DFT results

r²SCAN predicts that VFeCoPd (#47) (remark: doubtful) has a bulk modulus B_0 of 163 GPa.
PBEsol gives CrCu₂ (#139) a bulk modulus B_0 of 146 GPa.
r²SCAN predicts that AgPd2Zn (Fm-3m) (started as Fm-3m) has a bulk modulus B_0 of 148 GPa.
MACE-MPA-0+D3(BJ) (machine-learned potential) gives CaLu₂O₄ (#227) a bulk modulus B_0 of 121 GPa.
r²SCAN predicts that quaternary Heusler MnRhCoSn (#216) has a bulk modulus B_0 of 165 GPa.
MACE-MPA-0 (machine-learned potential) gives Ta₄VMo (#38) a bulk modulus B_0 of 218 GPa.
rVV10 gives SiP₄Se₇ (#164) a bulk modulus B_0 of 46 GPa.
MACE-MPA-0 (machine-learned potential) gives LiTlO (#59) (remark: doubtful: it relaxed to a cell whose proportions differ from the given one's by over 8%) a bulk modulus B_0 of 30 GPa.
PET-OMat-S (machine-learned potential) gives TiCo₅ (#216) (with the lattice vectors of HfCo₅) a bulk modulus B_0 of 137 GPa.
SevenNet-0 (machine-learned potential) predicts that HfVIr₆ (#225) has a bulk modulus B_0 of 293 GPa.
MACE-MPA-0 (machine-learned potential) predicts that AuCu₂InSn₄ (#164) has a bulk modulus B_0 of 57 GPa.
PBEsol predicts that Li₂SiSe₃ (#9) has a bulk modulus B_0 of 30 GPa.
PET-OMat-S (machine-learned potential) gives SrIrPdO6 (P312) a bulk modulus B_0 of 89 GPa.
PET-OMat-S (machine-learned potential) gives Fe₃CoMnNi (#99) a bulk modulus B_0 of 180 GPa.
r²SCAN predicts that Ba₃As₂P (#189) has a bulk modulus B_0 of 37 GPa.
r²SCAN predicts that Cs₄K₂SbP (#187) has a bulk modulus B_0 of 12 GPa.